Calculated properties

When hexagonal La2O3 (P-3m1) (-1% uniaxial strain along [11-20]) is calculated with PET-MAD-S 1.6 (machine-learned potential), the mean lattice thermal conductivity at 300 K is 3.044 W/(m K), the lattice thermal conductivity across the c axis at 300 K is 3.227 W/(m K), the lattice thermal conductivity along the c axis at 300 K is 2.679 W/(m K) and the mean lattice thermal conductivity at 300 K with a single isotope of each element is 3.045 W/(m K).

We ran MACE-MPA-0 (machine-learned potential) on tetragonal Ga₂Ge (No. 140) and found that its shear modulus (Hill average) is 6.67 GPa, its Young's modulus (Hill average) is 19.21 GPa, its elastic constant C11 is 60.96 GPa, its elastic constant C12 is 47.12 GPa, its elastic constant C13 is 50.39 GPa and its elastic constant C33 is 65.62 GPa.

We ran DFT-LDA on rhombohedral AgCuAl₂ (No. 160) and found that its density of states within about 0.2 eV of the Fermi level is 0.273 states/eV per atom and its mean Fermi velocity is 9.038 10⁵ m/s.

When CoAgAl3 (P3m1) is calculated with LAK, the density of states within about 0.2 eV of the Fermi level is 0.248 states/eV per atom.